First-principles data

Calculations on the (112̄0) surface of rhombohedral ordered LiCd₀.₅Zn₀.₅P (R3m) (d_slab = 4.2 Å) with WC yield an electron affinity χ of 2.45 eV.
Calculations on an ultrathin sheet of SnPtSe₄ with LDA yield an electron affinity χ of 4.93 eV.
With BLYP, we obtain for the (100) surface of t-ZrO₂ (d_slab = 3.6 Å) an electron affinity χ of 2.51 eV. In the lab, ZrO2 (phase not stated) shows an electron affinity of 2.4 eV.
Calculations on the (112̄0) surface of rhombohedral ordered In₀.₅Al₀.₅P₀.₅As₀.₅ (R3m) (d_slab = 8.2 Å) with PBEsol yield an electron affinity χ of 4.13 eV.
With HSE06@PBE, we obtain for the (112̄0) surface of rhombohedral Zr₂IrAuSn₂ (R3m) (d_slab = 4.5 Å) (remark: doubtful: the step to a band edge, which was taken from another method's bands, may not hold here) an electron affinity χ of 3.62 eV.
Calculations on an ultrathin sheet of orthorhombic ordered Sn₀.₅Ge₀.₅Se (Pmc2₁) (thickness 1 layer) with HSEsol (remark: doubtful) yield an electron affinity χ of 3.67 eV.
Calculations on the (112̄0) surface of rhombohedral ordered In₀.₅Al₀.₅P₀.₅Sb₀.₅ (R3m) (d_slab = 10.5 Å) with PBEsol yield an electron affinity χ of 4.44 eV.
With PBE, we obtain for the (112̄0) surface of rhombohedral ordered Ge₀.₇₅Si₀.₂₅ (R3m) (6.0 Å film with H-terminated surfaces) an electron affinity χ of 2.97 eV.
Calculations on the (010) surface of orthorhombic In₃PAsSb (Imm2) (d_slab = 8.7 Å) with PBE yield an electron affinity χ of 3.99 eV.
With LDA, we obtain for the (001) surface of β-RuP₄ (P1̄) (d_slab = 18.8 Å) an electron affinity χ of 4.90 eV.
With PBEsol+D3(BJ), we obtain for the (101̄1) surface of hexagonal La₂O₂S (d_slab = 6.2 Å) an electron affinity χ of 1.80 eV.
Calculations on the (110) surface of rocksalt RbBr (Fm3̄m) (d_slab = 7.4 Å) with PBE yield an electron affinity χ of 1.82 eV.